Calculated properties

formula & space group & case & method & resistivity times mean free path, ρλ (in the basal plane) [10⁻¹⁶ Ω m²] & resistivity times mean free path, ρλ (along c) [10⁻¹⁶ Ω m²] & energy relative to the unstrained cell [meV/atom] & mean in-plane stress, positive in tension [GPa] \\
\hline
Ta & Im-3m & -0.75% biaxial strain in the (001) plane & DFT-PBEsol & 4.056 & 4.227 & 1.616 & -1.916 \\